Compound; Symmetry; Case; Method; Result
tetragonal Al9Ir2Sr (101) surface; I41/amd; -; r²SCAN; surface energy 1.0 J/m2
monoclinic Rh5Cr; C2/m; Vac(Rh)× center, Rh-rich; r²SCAN; formation energy 1.8 eV